DFT results

* triclinic Nb2PtS6 (space group P-1, #2), ordered P-1 structure: rev-vdW-DF2 (remark: doubtful: the cell's symmetry or starting geometry may have kept it from a lower structure) energy relative to the C2/m order -0.429 meV/atom